| formula | symmetry | theory | remark | excess enthalpy over a mechanical mixture of I4/mcm SrRuO$_3$ and I4/mcm SrHfO$_3$ [meV per atom] |
|---|---|---|---|---|
| Sr2HfRuO6 | I4/m | MACE-MPA-0 (machine-learned potential) | doubtful: the cell and its end members may not have kept one structure | 1.627 |